cathodic half-reaction [WOCl₂(OH)₂(H₂O)]⁻ + H⁺ + e⁻ → [WCl₂(OH)₃(H₂O)]⁻ in aqueous medium by ωB97M-V/C-PCM//B3LYP-D4 with no outer waters (remark: the same calculation in ωB97M-V/SMD missed its lab check) → standard redox potential (vs. SHE) -0.60 V
orthorhombic Sb₂Se₃ [Pnma], Pdᵢ by r²SCAN+rVV10 with HSE06 band edges (remark: a lower state may be missing; less sure for a partly filled d or f shell) → (2+/0) charge transition level above the VBM 0.58 eV, (2+/0) charge transition level below the CBM 0.83 eV, (0/2−) charge transition level above the VBM 0.95 eV, (0/2−) charge transition level below the CBM 0.46 eV